DFT results

RPBE gives interstitial O at the Σ75 (3 -4 0)/(2 -11 10) 52.2° asymmetric grain boundary in CsCl-type NiAl (site ranked 1 of 141 from the most stable by a learned potential, 0.81 solute atoms per nm²) (remark: not checked against measurements; may depend on the cell's size) a segregation energy ΔE_seg from the energetically preferred site in bulk NiAl (negative = attractive) of -1.91 eV.